YAu on Si(110)
functional: r2SCAN with HSE06 band edges
remark: this method failed its lab check
electron barrier: 0.31 eV
hole barrier: 0.81 eV